Computed values

cubic Ba₂UCdO₆ [Fm3̄m, #225]
functional: hybrid DFT (HSE06)
theoretical bandgap energy: 3.66 eV

FeSnPb2O6 [R-3], R-3 order with 100% unlike pairs
functional: DFT (r2SCAN)
remark: doubtful: it includes the strain energy of another functional's geometry
E − E(R3 ordering): 0.038 meV atom⁻¹